compound; space group; system; theory; remark; overall reaction energy per atom removed [eV]
β-ZrF₄(100) surface; -; reaction Zr* + 4 F* + 4 CH4(g) → Zr vacancy + Zr(CH3)4(g) + 4 HF(g) at a top Zr atom (originally bonded to 6 F), surface unit cell of 1.54 nm²; rev-vdW-DF2//r2SCAN+rVV10; r2SCAN+rVV10 missed its lab check on which materials etch; 12.38
m-ZrO₂(1̄11) fluorinated to 18.0 F per nm²; -; reaction Zr* + 4 F* + 3 HCOOH(g) → Zr vacancy + ZrF(HCOO)3(g) + 3 HF(g) at a top Zr atom (originally bonded to already come out onto the surface, 6.4 Å from its site, and has 6 F), rebuilt surface structure, A_cell = 1.33 nm²; ωB97M-V//r2SCAN+rVV10; "r2SCAN+rVV10 missed its lab check on which materials etch; the surface has many rebuilt forms, and lower ones may exist; the surface is metastable, as it has a lower form"; 2.99
a-Al₂O₃ surface, F surface density 7.2 nm⁻²; -; reaction Al* + 3 F* + pyridine(g) → Al vacancy + AlF3(py)(g) (py = pyridine) at a top Al atom (originally bonded to 2 O and 2 F), surface unit cell of 1.11 nm²; rev-vdW-DF2//r2SCAN+rVV10; "not checked against measurements; one patch of a glass that a learned potential made; the surface is metastable, as it has a lower form"; 0.92
HfF₄(100) slab; -; reaction Hf* + 4 F* + HCOOH(g) → Hf vacancy + HfF3(HCOO)(g) + HF(g) at a top Hf atom (originally bonded to 6 F), surface unit cell of 1.52 nm²; HSE06-D3(BJ)//r2SCAN+rVV10; r2SCAN+rVV10 missed its lab check on which materials etch; 3.43
β-ZrF4(100); -; reaction Zr* + 4 F* + TMEDA(g) → Zr vacancy + ZrF4(TMEDA)(g) (TMEDA = tetramethylethylenediamine) at a top Zr atom (originally bonded to 6 F), 1.54 nm² cell; rev-vdW-DF2//r2SCAN+rVV10; not checked against measurements; 0.80
a-HfO₂ surface, F surface density 6.7 nm⁻²; -; reaction Hf* + 4 F* + Hhfac(g) → Hf vacancy + HfF3(hfac)(g) + HF(g) at a top Hf atom (originally bonded to 5 F and 1 O), surface unit cell of 1.19 nm²; rev-vdW-DF2//r2SCAN+rVV10; "r2SCAN+rVV10 missed its lab check on which materials etch; one patch of a glass that a learned potential made; the surface is metastable, as it has a lower form"; 3.39
NiCl₂(s); R-3m; etch reaction NiCl2(s) + NH3(g) → NiCl2(NH3)(g); rev-vdW-DF2//r2SCAN+rVV10; only r2SCAN+rVV10 has a lab check's verdict; 0.99
bulk LaF3; P-3c1; etch reaction LaF3(s) + iPrOH(g) → LaF2(OiPr)(g) + HF(g); r2SCAN+rVV10; -; 5.21
bulk InF3; R-3c; etch reaction InF3(s) + HNMe2(g) → InF2(NMe2)(g) + HF(g); HSE06-D3(BJ)//r2SCAN+rVV10; only r2SCAN+rVV10 has a lab check's verdict; 3.65
Cr₂O₃(s); R-3c; etch reaction 1/2 Cr2O3(s) + 3 Hhfac(g) → Cr(hfac)3(g) + 1.5 H2O(g); ωB97M-V//r2SCAN+rVV10; only r2SCAN+rVV10 has a lab check's verdict; -0.65
CoCl₂(101̄4) with an extra CoCl₂ formula unit; -; reaction Co* + 2 Cl* + Hacac(g) → CoCl(acac)(g) + HCl(g) at the added Co atom (originally bonded to 4 Cl), surface unit cell of 1.49 nm²; r2SCAN+rVV10; this method missed its lab check on which materials etch; 1.02
FeCl₂(101̄4) slab; -; reaction Fe* + 2 Cl* + PMe3(g) → Fe vacancy + FeCl2(PMe3)(g) at a top Fe atom (originally bonded to 5 Cl), surface unit cell of 1.50 nm²; HSE06-D3(BJ)//r2SCAN+rVV10; "not checked against measurements; includes a rearrangement of the surface; the vacancy's form may be peculiar to r2SCAN+rVV10"; 2.13
sixfold-coordinated site on ScF₃(100); -; reaction Sc* + 3 F* + Al(CH3)3(g) → Sc vacancy + ScF2(CH3)(g) + AlF(CH3)2(g) at a top Sc atom (originally bonded to 6 F), surface unit cell of 1.62 nm²; r2SCAN+rVV10; "this method missed its lab check on which materials etch; includes a rearrangement of the surface; the vacancy's form may be peculiar to r2SCAN+rVV10"; 5.06
amorphous AlF3; -; reaction Al* + 3 F* + 2 SiH4(g) → Al vacancy + AlH2F(g) + 2 SiH3F(g) at a top Al atom (originally bonded to 5 F), 1.39 nm² cell; RPBE//r2SCAN+rVV10; "r2SCAN+rVV10 missed its lab check on which materials etch; one site of one small amorphous model"; 3.57
fluorinated anatase TiO₂(101), with 10.3 F per nm²; -; reaction Ti* + 4 F* + 2 CH4(g) → Ti vacancy + TiF2(CH3)2(g) + 2 HF(g) at a top Ti atom (originally bonded to 4 O and 2 F), surface unit cell of 1.16 nm²; r2SCAN+rVV10; this method missed its lab check on which materials etch; 8.00
CuCl₂(s); C2/m; etch reaction CuCl2(s) + H2(g) → CuHCl(g) + HCl(g); r2SCAN+rVV10; -; 3.28
GaF3(01-12) at its fivefold site; -; reaction Ga* + 3 F* + 2 PMe3(g) → Ga vacancy + GaF3(PMe3)2(g) at a top Ga atom (originally bonded to 5 F), 2.01 nm² cell; ωB97M-V//r2SCAN+rVV10; not checked against measurements; 2.17
fluorinated wz-ZnO(101̄0), 11.9 F nm⁻²; -; reaction Zn* + 2 F* + PEt3(g) → Zn vacancy + ZnF2(PEt3)(g) at a top Zn atom (originally bonded to 4 F and 1 O), surface unit cell of 1.34 nm²; r2SCAN+rVV10; "not checked against measurements; the surface is metastable, as it has a lower form"; 1.49
bulk ZnF2; P42/mnm; etch reaction ZnF2(s) + 2 Hacac(g) → Zn(acac)2(g) + 2 HF(g); HSE06-D3(BJ)//r2SCAN+rVV10; only r2SCAN+rVV10 has a lab check's verdict; 1.48
δ-ZnCl2(100); -; reaction Zn* + 2 Cl* + TMEDA(g) → Zn vacancy + ZnCl2(TMEDA)(g) (TMEDA = tetramethylethylenediamine) at a top Zn atom (originally bonded to 4 Cl), 1.82 nm² cell; RPBE//r2SCAN+rVV10; not checked against measurements; 0.15
fluorinated bixbyite In2O3(111), with 3.4 F per nm²; -; reaction In* + 3 F* + CO(g) → In vacancy + InF3(CO)(g) at a top In atom (originally bonded to 3 O and 3 F), 1.78 nm² cell; rev-vdW-DF2//r2SCAN+rVV10; not checked against measurements; 5.09
CuI(s); F-43m; etch reaction CuI(s) + HNMe2(g) → Cu(NMe2)(g) + HI(g); ωB97M-V//r2SCAN+rVV10; only r2SCAN+rVV10 has a lab check's verdict; 4.58
fluorine-passivated β-Ga₂O₃(010) with 11.6 fluorine atoms per nm²; -; reaction Ga* + 3 F* + 2 C2H6(g) → Ga vacancy + GaF(C2H5)2(g) + 2 HF(g) at a top Ga atom (originally bonded to 3 F and 2 O), surface unit cell of 1.37 nm²; ωB97M-V//r2SCAN+rVV10; "r2SCAN+rVV10 missed its lab check on which materials etch; the surface is metastable, as it has a lower form"; 6.53
SnF₄(001) slab; -; reaction Sn* + 4 F* + 2 PMe3(g) → Sn vacancy + SnF4(PMe3)2(g) at a top Sn atom (originally bonded to 6 F), surface unit cell of 1.65 nm²; rev-vdW-DF2//r2SCAN+rVV10; not checked against measurements; 0.87